Computed values

orthorhombic GaInO3 (space group Pcca, No. 54) by PBEsol => ΔHf -1.69 eV per atom
2H-ZnS, external pressure of 4 GPa by DD-r2SCANH => calculated Eg (direct) 4.140 eV; vs experiment: ZnS (2H, P63mc) at ambient pressure: band gap 3.91 eV (2 K, gap at Gamma)
Sc2Ge2S7 (space group C2/m) by PBEsol => transverse elastic wave velocity in the polycrystal 2.815 km/s, θD from elastic constants 331.1 K
monoclinic ZrCu2Te3 (space group C2/m, No. 12) by r2SCAN-L (remark: doubtful: the gap is so narrow that the bands may be crossed or inverted) => calculated Eg (direct) 0.245 eV
Al2BAs3 (space group I-4m2), -0.75% biaxial strain in the (001) plane by PBEsol => lowest zone-center optical phonon frequency (negative if imaginary) 78.87 1/cm, average κL at 300 K 38.71 W/m-K, κph(300 K) perpendicular to the c axis 44.13 W/m-K, directionally averaged lattice thermal conductivity at 300 K without isotope scattering 39.13 W/m-K
monoclinic ScCsSe2 (space group C2/c, No. 15) by r2SCAN (remark: without LO-TO splitting) => highest phonon wavenumber at q = 0 (without LO–TO splitting) 370 1/cm
rhombohedral HgMgS2 (space group R3m, No. 160), external pressure of 2 GPa by r2SCAN => lowest zone-center optical phonon frequency (negative if imaginary) 41.48 1/cm, average κL at 300 K 2.658 W/m-K, κph(300 K) perpendicular to the c axis 3.501 W/m-K, c-axis κ_lat at 300 K 0.970 W/m-K, directionally averaged lattice thermal conductivity at 300 K without isotope scattering 2.694 W/m-K
orthorhombic TiLi2K2Te4 (space group C222, No. 21) by PET-OMat-S+D3(BJ) (machine-learned potential) => G_Hill 9.06 GPa, polycrystalline Young's modulus (Hill) 23.17 GPa, Poisson's ratio from the Hill-averaged bulk and shear moduli 0.279, longitudinal acoustic velocity (polycrystalline average) 2.747 km/s, transverse elastic wave velocity in the polycrystal 1.521 km/s, θD from elastic constants 161.2 K
monoclinic CuAcF6 (space group C2/m, No. 12), external pressure of 2.5 GPa by HSE06 => net magnetization 0.00 Bohr magnetons per atom
trigonal Sn3Ge8C (space group P3m1, No. 156) by LDA (remark: without LO-TO splitting) => highest phonon wavenumber at q = 0 (without LO–TO splitting) 611 1/cm
tetragonal InBN2 (space group P-4m2, No. 115) by PBEsol => ρ 6.459 g/cm³, average nearest-neighbor distance ⟨dNN⟩ 1.774 angstrom, unit-cell edge length a 2.916 angstrom, c-axis length 4.645 angstrom, ⟨d⟩ from the In site to its 4 NNs 2.107 angstrom
Pt2CuGa (space group Pmmm) by PBEsol => ΔHf -0.46 eV per atom
1T-SnSe2 (space group P-3m1, No. 164), ε_[11-20] = +4.5%, uniaxial by PET-OMat-S+D3(BJ) (machine-learned potential) (remark: doubtful: it relaxed to a cell whose proportions differ from the given one's by over 8%; without LO-TO splitting) => highest phonon wavenumber at q = 0 (without LO–TO splitting) 228 1/cm
hexagonal ZnMg5O6 (space group P-6m2, No. 187), external pressure of 2 GPa by r2SCAN => unit-cell edge length a 3.461 angstrom, c-axis length 12.56 angstrom, ρ 3.604 g/cm³, average nearest-neighbor distance ⟨dNN⟩ 1.998 angstrom, d_min(O–first shell) 1.998 angstrom, longest O–neighbour distance in the first coordination sphere 2.134 angstrom
monoclinic BaSe2S (space group Cc, No. 9) by HSE06 => calculated Eg (direct) 2.816 eV
zinc-blende SiC, ε_biax = -0.5% in the (111) plane by HSE06+BSE => BSE refractive index at 589 nm 2.747; vs experiment: unstrained SiC (3C, F-43m): refractive index 2.64 (at 620 nm, 293 K)
tetragonal GaCuTiSc (space group P4mm, No. 99) by HSE06 => lowest zone-center optical phonon frequency (negative if imaginary) 130.3 1/cm
HgCdSTe (space group P3m1) by PBEsol+D3(BJ) => cell volume per atom 28.4 Å3/atom
cubic RuMoNbTi (space group F-43m, No. 216) by PBEsol => C44 78.87 GPa, Poisson's ratio from the Hill-averaged bulk and shear moduli 0.313, longitudinal acoustic velocity (polycrystalline average) 6.250 km/s, transverse elastic wave velocity in the polycrystal 3.263 km/s, θD from elastic constants 438.4 K
orthorhombic GaAlW4 (space group Cmmm, No. 65) by LDA (remark: doubtful: it includes the strain energy of another functional's geometry) => mixing enthalpy with respect to I4/mmm W2Al and I4/mmm W2Ga 2.662 meV atom⁻¹
Ba2SrPbTe4 (space group P2/m) by PET-MAD-S 1.6 (machine-learned potential) => cell volume per atom 39.7 Å3/atom
rhombohedral Mo2ZrTi2 (space group R-3m, No. 166) by EAM (force field) (remark: without LO-TO splitting) => highest phonon wavenumber at q = 0 (without LO–TO splitting) 278 1/cm
monoclinic AgCoTe4 (space group P2/m, No. 10), external pressure of 1.5 GPa by LDA => cell volume per atom 23.4 Å3/atom
Ba3CaSe4 (space group Pm-3m) by r2SCAN => ρ 4.622 g/cm³, average nearest-neighbor distance ⟨dNN⟩ 3.255 angstrom, unit-cell edge length a 6.510 angstrom, mean separation ⟨d⟩ between barium and its 6 closest neighbors 3.255 angstrom, mean separation ⟨d⟩ between calcium and its 6 closest neighbors 3.255 angstrom